Simulation summary

## amorphous SiO₂ surface with 4.1 OH nm⁻², etch step (*O)2Si(OH)2 + HF(g) + NH3(g) → (*O)SiF(OH)2 + *OH + NH3(g) (HF breaking the Si-O back bond, with NH3 as the proton's relay), initial first coordination shell of one Si: four O neighbors at 1.60, 1.63, 1.64, 1.64 Å, in-plane cell area 1.45 nm²
ωB97M-V//r2SCAN+rVV10 with a CCSD(T) cluster correction results
remark: r2SCAN+rVV10 missed its lab check on barriers; a better way to the gas may need less; a higher saddle may lie on the way; one patch of a glass that a learned potential made; one site of one small amorphous model; the saddle covers only a later part of the step; the surface is metastable, as it has a lower form
overall energy barrier, desorption included (largest energy rise from any state to any later state): 1.05 eV